Compound; Theory; Remark; Result
fcc Al(111) on bcc Cr(111), lattice match 3; r2SCAN+rVV10; -; "work of separation W_sep 3.57 J m-2; shortest interatomic distance across the interface 2.49 Å; V_CPD 0.292 eV"
Pna21 MgSiN2(100) on Pm-3m SrTiO3(110); r2SCAN+rVV10 with HSE06 band edges; -; "valence band discontinuity ΔEv (positive if higher in the film) 1.46 eV; conduction band discontinuity ΔEc (positive if higher in the film) 3.71 eV"
fcc Co(110) on cubic CdSe(110); r2SCAN+rVV10; this method failed a lab check: work of separation; work of separation W_sep 1.75 J m-2
cubic RbF(100) on cubic GaAs(100); r2SCAN+rVV10; -; "work of separation W_sep 0.538 J m-2; shortest interatomic distance across the interface 2.04 Å; interfacial dipole shift -2.66 eV"
tetragonal TiAl(110) on rhombohedral Ba2NF(10-14); r2SCAN+rVV10; -; "shortest interatomic distance across the interface 1.85 Å; interfacial dipole shift 3.17 eV"
ferroelectric orthorhombic HfO2(100) deposited on tetragonal Ca2ZnN2(001); r2SCAN+rVV10 with HSE06 band edges; -; "valence band discontinuity ΔEv (positive if higher in the film) -3.31 eV; conduction band discontinuity ΔEc (positive if higher in the film) 1.13 eV"
hexagonal Si3N4(10-10) on cubic Rb2Te(111); r2SCAN+rVV10; -; "work of separation W_sep 0.741 J m-2; shortest interatomic distance across the interface 2.54 Å; interfacial dipole shift 2.12 eV"
rock-salt MgO(100) deposited on cubic IrP3(100); r2SCAN+rVV10 with HSE06 band edges; -; "valence band discontinuity ΔEv (positive if higher in the film) -1.65 eV; conduction band discontinuity ΔEc (positive if higher in the film) 4.34 eV"
Fm-3m Mg2Si(111) on Fd-3m Ge(110), fit 2; r2SCAN+rVV10 with HSE06 band edges; -; "valence band discontinuity ΔEv (positive if higher in the film) -0.740 eV; conduction band discontinuity ΔEc (positive if higher in the film) -0.874 eV"
cubic CoSi(100) contact to orthorhombic Zn2SnO4(001) [spinel (100)]; r2SCAN+rVV10 with HSE06 band edges; this method failed a lab check: a barrier's change between two metals on one substrate; "electron barrier height 0.00854 eV; hole barrier height 2.81 eV"
hexagonal GaS(0001) on rock-salt KF(100); r2SCAN+rVV10; -; "work of separation W_sep 0.186 J m-2; shortest interatomic distance across the interface 3.35 Å; interfacial dipole shift 0.370 eV"
Fd-3m Si(100) on R-3m B6O(10-11); r2SCAN+rVV10; -; "work of separation W_sep 3.09 J m-2; shortest interatomic distance across the interface 1.78 Å; interfacial dipole shift -1.00 eV"